Computed values

LaMoN3 (Pmc21) by r²SCAN => hole effective mass mh* harmonically averaged over directions 1.143 m_0, highest Γ-point phonon frequency of the simulation cell 930.3 cm-1